Compound & Case & Functional & Remark & Core-level Si 2p binding-energy shift (relative to the same atom without the defect) [eV] \\
\hline
(001)Si/SiO2 structure (model no. 2) & Si atom (bonded to 1 O at 1.68 Å and 3 Si at 2.34 to 2.40 Å; 2.0 Å from the defect's centre; 2.7 Å into the Si from the interface) at a regular Si-Si bond with added Cl (charge +1; 1.5 Å into the Si from the interface) in a stack & r2SCAN ΔSCF on HSE06 geometries & atoms' shifts narrowly missed their lab check; one small model of the interface; the named bond stays whole, and another breaks; the frozen core made Si's shifts 12% too large in test molecules & 0.52 \\